First-principles data

alpha-Bi<sub>2</sub>Pd, tin on the bismuth site (3-fold site), 6.25% Sn doping by r²SCAN -> a-axis length 12.80 Å, b 4.290 Å, c 5.725 Å, average bond length at the dopant site (3 nearest neighbors) 2.813 Å, atomic volume change ΔΩ/Ω<sub>0</sub> -0.887 %
alpha-vanadia [No. 59], tin on the vanadium site, 25% Sn doping by PBE+D3(BJ) -> a-axis length 3.647 Å, b 12.33 Å, c 4.077 Å, average bond length at the dopant site (5 nearest neighbors) 2.010 Å, atomic volume change ΔΩ/Ω<sub>0</sub> 1.233 %
MgZnSe<sub>2</sub> [No. 160] by GGA-PBEsol -> a-axis length 4.084 Å, c 20.14 Å, volumetric mass density 4.242 g cm⁻³, average nearest-neighbor distance ⟨d<sub>NN</sub>⟩ 2.473 Å, smallest interatomic separation 2.441 Å
Pd3P2S8 [P-3m1], Si substituting for P, 1 in 4 by r2SCAN+D3(BJ) -> a-axis length 6.840 Å, c 7.154 Å, average bond length at the dopant site (4 nearest neighbors) 2.127 Å, atomic volume change ΔΩ/Ω<sub>0</sub> -1.837 %